Computed values

When MgCrAs (P4/nmm) is calculated with r2SCAN+rVV10, the volume is 17.4 Å³ per atom.
We ran r2SCAN+U on Ba4Mo2TcO12 (P63mc) and found that its volume is 14.1 Å³ per atom.
We ran DFT-r2SCAN on Mg2Sc2Ti5V6N15 (C2/m) and found that its volume is 9.6 Å³ per atom.
When TaRe3Co8B4 (Pm) is calculated with DFT-r2SCAN, the volume is 10.1 Å³ per atom.
When RbK3(SeS)(CO3) (P3m1) is calculated with DFT-r2SCAN, the volume is 24.5 Å³ per atom.
We ran DFT-r2SCAN on K2Nb3SbO11 (P-1) and found that its volume is 12.5 Å³ per atom.
When In4WO5 (P21/c) is calculated with DFT-r2SCAN, the volume is 16.6 Å³ per atom.
We ran DFT-r2SCAN on Ti2TaN2 (P-1) and found that its volume is 11.5 Å³ per atom.
When Ba3Zn3N4 (C2/m) is calculated with DFT-r2SCAN, the volume is 23.8 Å³ per atom.
When Ba5NiO2 (I4/mmm) is calculated with DFT-r2SCAN, the volume is 43.0 Å³ per atom.
When ZnGa2S4 (P-42m) is calculated with DFT-PBEsol, the volume is 20.2 Å³ per atom.
When Co2ZrSe3 (P21/m) is calculated with r2SCAN+rVV10, the volume is 21.1 Å³ per atom.